Calculated properties

formula  functional  remark  result
Fm-3m Co$_2$FeAl(100) on top of Fm-3m LiBr(100)  r²SCAN+rVV10 with HSE06 band edges  this method failed a lab check: a barrier's change between two metals on one substrate  E$_c$ − E$_F$ at the interface 2.21 eV; E$_F$ − E$_v$ at the interface 3.92 eV
Pnma CaSnO3(001) on F-43m SiGe(110), fit 2  r²SCAN+rVV10 with HSE06 band edges  -  valence band offset (CaSnO$_3$ relative to SiGe) -3.16 eV; conduction band offset (CaSnO$_3$ relative to SiGe) 0.0386 eV
Fm-3m Rb$_2$TeCl$_6$(100) on a 4H SiC(11-20) substrate  r²SCAN+rVV10 with HSE06 band edges  -  valence band offset (Rb$_2$TeCl$_6$ relative to SiC) -1.66 eV; conduction band offset (Rb$_2$TeCl$_6$ relative to SiC) -1.72 eV
SrHfO$_3$(001) (orthorhombic perovskite type) with a Hf(0001) overlayer  r²SCAN+rVV10 with HSE06 band edges  -  E$_c$ − E$_F$ at the interface 1.05 eV